At the PBEsol level, Sc₂HgCu₂S₅ (Cm) shows an energy of formation of -0.98 eV per atom.
At the LDA level, AgInS2 (R-3m) shows a density of states within about 0.2 eV of the Fermi level of 0.172 states/eV per atom and a mean Fermi velocity of 3.148 10⁵ m/s.
According to SevenNet-l3i5 (machine-learned potential), Ta2Pd2AlIn (P-4m2) (remark: without LO-TO splitting) has a top optical phonon of 275 cm⁻¹.
At the r2SCAN level, 10H-ZnS (under +1.5% shear between [11-20] and [1-100]) shows a mean electron mass of 0.20 electron masses. In experiments on unstrained ZnS (phase not stated), the electron mass is 0.27 m_e.
At the SevenNet-l3i5 (machine-learned potential) level, Ni₂LuMgP₂ (P-3m1) shows an energy of formation of -0.92 eV per atom.
According to PBEsol, Li2TlAsI6 (R-3) has a lattice constant a of 7.224 Å, a lattice constant c of 23.83 Å, a density of 4.879 g/cm³ and a mean distance to the nearest neighbour of 2.925 Å.
At the r2SCAN+rVV10 level, C₁₉Cr₂Fe₃O₁₉Sb₂ (P-1) (-3% uniaxial deformation along [010]) (remark: doubtful) shows a hole mass (harmonic mean over directions) of 3.926 m_e.
At the PBEsol level, AgSc₃CdMg (I4/mmm) shows a volume of 20.9 Å³ per atom.